DFT results

We ran rev-vdW-DF2 on the elementary step MoO(CH$_{2}$CHCH$_{2}$)* + * → Mo(CH$_{2}$CHCH$_{2}$)* + O* on Mo(110) and found that its Mo-O bond length in the transition state (breaking bond) is 2.81 angstrom, its imaginary frequency of the transition state (magnitude, rigid slab) is 266 cm-1, its net atomic Bader charges summed over the adsorbate in the transition state is -1.58 e and its ZPE correction to E$_{a}$,fwd is -0.04 eV.